formula & space group & case & theory & remark & surface energy σ [J m⁻²] \\
\hline
TaOBr3 & C2/m, #12 & (101) face & r2SCAN+rVV10 & - & 0.15 \\
Pd5Pb & P6/mmm, #191 & (20-21) face & DFT (r2SCAN) & perhaps lowered by a distortion & 0.89 \\
Ca6MnO8 & Fm-3m & (210) surface & DFT (r2SCAN) & - & 1.21 \\
CuBe3AlO5 & P63mc, #186 & (11-20) face & DFT (PBEsol) & - & 1.50 \\
SrRuGe3 & I4mm & (101) surface & DFT (r2SCAN) & - & 0.99 \\
Zn2SnS4 & I-4, #82 & (211) face & DFT (r2SCAN) & - & 0.60 \\
InGaTe2 & P63mc & (10-17) surface & DFT (r2SCAN) & may be polar & 0.42 \\
Cd4SeS3 & Pmn21, #31 & (010) face & r2SCAN+rVV10 & - & 0.50 \\
Nb3GaSi5 & P3121, #152 & (21-30) face & DFT (r2SCAN) & - & 2.18 \\
Ba3Fe2Ta6O21 & C2/c & (20-1) surface & r2SCAN+U & - & 0.99 \\
Mg15BeO16 & P42/mmc & (110) surface & DFT (r2SCAN) & perhaps lowered by a distortion & 0.14 \\
Re3TcGa2Al2Si4 & P4mm, #99 & (110) face & DFT (r2SCAN) & - & 2.22 \\